1. wurtzite gallium mononitride [#186], strontium incorporated on the gallium sublattice, charge 0, spin 1/2, about Cs symmetry, nucleus: Sr with 5 N at 2.31 to 3.05 Å, part of the defect, 2.32 Å from the atom with the most spin: PBEsol on HSE06 geometries (remark: the isotropic part lacks core polarization) isotropic ⁸⁷Sr hyperfine coupling a 16.9 MHz, axial ⁸⁷Sr hyperfine coupling b (A∥ = a + 2b) -12.9 MHz
2. HfO2 [Pca21], Sr on Hf's site next to Sr on Hf's site, charge 0, spin 1, about C1 symmetry, nucleus: Sr with 8 O at 2.32 to 3.02 Å, part of the defect, 2.32 Å from the atom with the most spin: hybrid DFT (HSE06) (remark: the electron may be partly the host's own; the isotropic part lacks core polarization) isotropic ⁸⁷Sr hyperfine coupling a -11.5 MHz, axial ⁸⁷Sr hyperfine coupling b (A∥ = a + 2b) -3.41 MHz
3. antiferrodistortive strontium titanium trioxide, ruthenium incorporated on the titanium sublattice, charge +1, spin 3/2, about C1 symmetry, nucleus: Sr with 12 O at 2.66 to 2.85 Å, 3.4 Å from the atom with the most spin, mean of 3 alike: r²SCAN on HSE06 geometries (remark: some of the distortion may be the host's own; the isotropic part lacks core polarization) isotropic ⁸⁷Sr hyperfine coupling a -0.80 MHz, axial ⁸⁷Sr hyperfine coupling b (A∥ = a + 2b) -0.12 MHz
4. HfZrO4 [Pc], Sr on Hf's site, polar orthorhombic phase, Hf and Zr in alternate (001) planes, charge -1, spin 1/2, about C1 symmetry, nucleus: Sr with 8 O at 2.32 to 3.06 Å, part of the defect, 2.34 Å from the atom with the most spin: hybrid DFT (HSE06) (remark: this charge is never the stable one; the isotropic part lacks core polarization) isotropic ⁸⁷Sr hyperfine coupling a -18.9 MHz, axial ⁸⁷Sr hyperfine coupling b (A∥ = a + 2b) -6.83 MHz